Q: What does vdW-DF-cx give for In substituting for Ir in VIr3 (space group Pm-3m) (1 in 24) (remark: doubtful: it includes the strain energy of another functional's geometry)?
A: The substitutional energy is 1.58 eV.

Task: estimate the HSE06 result for a gallium-on-germanium substitution in Y5Ge3 (space group P63/mcm) (1 out of 12).
Answer: substitutional energy 0.78 eV

Q: What does PET-MAD-S 1.6 (machine-learned potential) give for a phosphorus-on-nitrogen substitution in HfMoN (space group P3m1) (1 out of 9)?
A: The substitutional energy is 1.18 eV.

Q: What does PET-MAD-S 1.6 (machine-learned potential) give for a nitrogen-on-sulfur substitution in LaAuS2 (space group Pnnm) (1 out of 16)?
A: The substitutional energy is 2.40 eV.

Q: What does PBEsol give for an iodine-on-tellurium substitution (next to 2 Bi, 3 K and 1 Sc) in K2ScBiTe4 (space group P2/m) (1 out of 16) (remark: doubtful)?
A: The substitutional energy is 0.15 eV.

Task: estimate the MACE-MPA-0+D3(BJ) (machine-learned potential) result for a bismuth-on-tellurium substitution (site 3 of 3) in In4Ga2Te3Se3 (space group P3m1) (1 out of 9).
Answer: substitutional energy 0.98 eV

Task: estimate the r²SCAN result for an antimony-on-copper substitution in Cu3N (space group Pm-3m) (1 out of 24) (remark: doubtful).
Answer: substitutional energy 1.59 eV

Task: estimate the r²SCAN result for Si substituting for P in PNO (space group P32) (1 in 18).
Answer: substitutional energy -0.12 eV

Q: What does PBEsol give for a copper-on-nickel substitution (site 1 of 3) in Cr3Ni5 (space group Cmmm) (1 out of 20) (remark: doubtful)?
A: The substitutional energy is 0.35 eV.

Q: What does HSE06 give for a gallium-on-bismuth substitution in Bi2O2Te (space group I4/mmm) (1 out of 10)?
A: The substitutional energy is -0.21 eV.

Task: estimate the r²SCAN+D3(BJ) result for a selenium-on-sulfur substitution (site 1 of 2) in TaS2H (space group R3m) (1 out of 14).
Answer: substitutional energy 0.40 eV

Task: estimate the LDA result for a strontium-on-calcium substitution in CaPd6Bi (space group P4/mmm) (1 out of 4) (remark: doubtful: it includes the strain energy of another functional's geometry).
Answer: substitutional energy 0.81 eV

Q: What does PBEsol give for an indium-on-tin substitution in PbSnS2 (space group R-3m) (1 out of 7)?
A: The substitutional energy is 0.31 eV.

Q: What does PBEsol give for a zinc-on-aluminum substitution (site 7 of 7) in Ti5Al11 (space group P4mm) (1 out of 22)?
A: The substitutional energy is 0.35 eV.

Q: What does PET-MAD-S 1.6 (machine-learned potential) give for a mercury-on-aluminum substitution (next to 4 As) in Ga2Al4N3As3 (space group P3m1) (1 out of 12)?
A: The substitutional energy is 1.82 eV.

Task: estimate the PET-MAD-S 1.6+D3(BJ) (machine-learned potential) result for a tin-on-hafnium substitution in HfZr2S6 (space group R-3) (1 out of 4).
Answer: substitutional energy 4.20 eV

Task: estimate the HSE06 result for Sn substituting for In (site 2 of 2) in In2GaAl3P6 (space group Pm) (1 in 4) (remark: doubtful: it includes the strain energy of another functional's geometry).
Answer: substitutional energy 1.56 eV

Q: What does PBEsol give for P substituting for Te in Cu2AlTeSe2 (space group Cm) (1 in 6)?
A: The substitutional energy is 0.58 eV.

Task: estimate the LDA result for a lithium-on-gallium substitution in rock-salt GaN (space group Fm-3m) (1 out of 27) (remark: doubtful: it includes the strain energy of another functional's geometry).
Answer: substitutional energy 0.63 eV

Task: estimate the optB88-vdW result for Pt substituting for Ir in Y2IrRh (space group Fm-3m) (1 in 8) (remark: doubtful: it includes the strain energy of another functional's geometry).
Answer: substitutional energy -0.70 eV

Task: estimate the PBEsol result for a boron-on-zinc substitution in InGaZnO4 (space group R3m) (1 out of 4).
Answer: substitutional energy -0.37 eV

Q: What does HSE06 give for a strontium-on-calcium substitution in Ca2LaIn9 (space group P4/mmm) (1 out of 4)?
A: The substitutional energy is 0.11 eV.

Q: What does PET-OMat-S (machine-learned potential) give for Au substituting for Pt (site 1 of 3) in Pt3Si (space group C2/m) (1 in 24)?
A: The substitutional energy is 0.80 eV.

Q: What does r²SCAN give for a chlorine-on-sulfur substitution (site 1 of 8) in BeCdZn2S4 (space group Cm) (1 out of 16)?
A: The substitutional energy is 1.25 eV.

Q: What does MS-B86bl give for Fe substituting for Mn in PdBi2MnO6 (space group R3) (1 in 4) (remark: not the ground state; doubtful: it includes the strain energy of another functional's geometry)?
A: The substitutional energy is 0.90 eV.

Task: estimate the BEEF-vdW result for a silicon-on-copper substitution in L10 AuCu (space group P4/mmm) (1 out of 16).
Answer: substitutional energy 0.56 eV

Q: What does PBEsol give for a tungsten-on-molybdenum substitution in Ti3MoSi4 (space group Pmmm) (1 out of 4)?
A: The substitutional energy is 0.43 eV.

Task: estimate the HSE06 result for a nickel-on-silicon substitution in CdI2-type SiS2 (space group P-3m1) (1 out of 9) (remark: doubtful: it includes the strain energy of another functional's geometry).
Answer: substitutional energy 0.73 eV

Task: estimate the N12 result for a substitutional bromine impurity in orthorhombic black P (1 out of 24) (remark: doubtful: it includes the strain energy of another functional's geometry).
Answer: substitutional energy 2.40 eV

Task: estimate the HSE06+D3(BJ) result for an antimony-on-tungsten substitution (site 1 of 3) in W3VS7Te (space group P3m1) (1 out of 12) (remark: doubtful: it includes the strain energy of another functional's geometry).
Answer: substitutional energy 5.79 eV

Q: What does r²SCAN+rVV10 give for an indium-on-tin substitution in Pb4SnS4Se (space group C2) (1 out of 5) (remark: doubtful: the cells may differ in a second way, such as a distortion that only some of them made, so their differences needn't come from the stated change)?
A: The substitutional energy is -0.03 eV.

Task: estimate the SevenNet-l3i5 (machine-learned potential) result for a silicon-on-palladium substitution in L12 FePd3 (1 out of 24).
Answer: substitutional energy -0.78 eV